Calculated properties

Within DFT (PBE), the indium aluminum oxide InAlO3 (R3) (remark: doubtful) is found to have a harmonic mean of the directional hole effective masses of 2.727 m₀. Within GFN1-xTB (tight binding), 21R-SiC (+0.8% isotropic strain within the (0001) plane) is found to have a harmonic mean of the directional hole effective masses of 0.915 m₀. Experiment gives unstrained SiC (phase not stated) a hole mass of 1 m_e (mean value). Within DFT (PBEsol), Be4Te3Se (P-43m) is found to have a harmonic mean of the directional hole effective masses of 0.287 m₀. SnSi4Ge5 (I-4) (+2% [100] uniaxial strain) was studied in GLLB-SC, where its harmonic mean of the directional hole effective masses equals 0.139 m₀. Within DFT (PBE), SnSi5C6 (P3m1) is found to have a harmonic mean of the directional hole effective masses of 0.619 m₀. the cesium gallium telluride CsGaTe2 (C2/c) (-2% isotropic strain within the (010) plane) was studied in PBE+D3(BJ) (remark: doubtful), where its harmonic mean of the directional hole effective masses equals 0.784 m₀. Within TPSS, the magnesium lanthanum yttrium oxide MgLaYO4 (I4mm) (remark: doubtful) is found to have a harmonic mean of the directional hole effective masses of 1.667 m₀. Within DFT (PBEsol), the barium strontium zirconium oxide BaSrZr2O6 (Amm2) (+1.2% isotropic strain within the (001) plane) (remark: doubtful) is found to have a harmonic mean of the directional hole effective masses of 1.322 m₀.